DFT results

CsIrS2 in P63/mmc by HSE -> θD from elastic constants 290.3 K
C4H14Br2CoN2O6 in P21/c by r²SCAN -> θD from elastic constants 266.3 K
orthorhombic Ta2Nb3Ag in Cmmm, #65 by HSE -> θD from elastic constants 276.6 K
half-Heusler URhSb by GGA-PBEsol -> θD from elastic constants 222.6 K
monoclinic In6AlAs2P5 in Cm, #8 by SevenNet-0 (machine-learned potential) -> θD from elastic constants 273.9 K
GaAl2Sb3 in P3m1 by optPBE-vdW -> θD from elastic constants 265.4 K
tetragonal HfPt2Ni in I4/mmm, #139 by GGA-PBEsol -> θD from elastic constants 322.0 K
tetragonal Bi3O4Br in P4/mmm, #123 by r²SCAN -> θD from elastic constants 251.8 K
Heusler Co2FeGa by GGA-PBEsol -> θD from elastic constants 484.2 K
monoclinic Sc3Au2Zn2In2 in Cm, #8 by GGA-PBEsol -> θD from elastic constants 283.4 K
orthorhombic Nb6AgHg3 in Amm2, #38 by r²SCAN -> θD from elastic constants 257.9 K
trigonal ordered Si1.5Sn0.5C in P3m1, #156 by GGA-PBEsol -> θD from elastic constants 541.3 K
orthorhombic Pd2AlPb3 in Fmm2, #42, on the lattice of Pd2InPb3 by GGA-PBEsol -> θD from elastic constants 171.7 K
monoclinic Nb3W2 in C2/m, #12, on the lattice of V3W2 by GGA-PBEsol -> θD from elastic constants 434.7 K
monoclinic Ca2Pd2Ag in C2/c, #15 by r²SCAN -> θD from elastic constants 234.0 K
tetragonal Ba3AsClBr2 in P4/mmm, #123 by r²SCAN -> θD from elastic constants 194.4 K